a (100)-oriented ordered In0.4Ga0.2Al0.4As surface in C2 (9.2 Å thick film) was studied in GGA-PBEsol, where its E_surf equals 0.87 J m⁻².